r2SCAN meta-GGA predicts that an O atom (bonded to 1 Ga and 2 Zn; 2.73 Å from the defect) at interstitial H (charge -1; as H on metal; nearest metals Ga at 1.6 Å, In at 2.3 Å, Zn at 2.7 Å, Ga at 3.0 Å and Ga at 3.0 Å) in low-density a-InGaZnO₄ model with ρ = 4.75 g·cm⁻³ (remark: not checked against measurements; a learned potential made the glass; usually not the lowest form at this charge; includes a lasting rearrangement of the glass; without the cell's charged background, about 0.2 eV higher per unit of positive charge; with the core hole its sign may differ) has an initial-state contribution to the O 1s binding energy shift from the average over O atoms in the defect-free film of -0.34 eV and an O 1s binding energy shift in the initial-state approximation, relative to the same atom without the defect of 0.01 eV.